Calculated properties

Task: estimate the GGA-PBEsol result for In₃Cu₄ (space group I4/mmm).
Answer: formation energy 0.08 eV per atom

Q: What does DFT-LDA give for Ca₆SiGeO₂ (space group P4/mmm)?
A: The formation energy is -1.78 eV per atom.